DFT results

When an In atom (bonded to 5 O at 2.09 to 2.16 Å) in reduced-density amorphous InGaZnO4 (ρ = 4.75 g cm⁻³) (no defects, quench #6) is calculated with HSE06 on r2SCAN geometries (remark: such values missed their lab check, which had only other elements; a learned potential made the glass), the ¹¹⁵In nuclear quadrupole coupling constant (C_Q) is 215 MHz.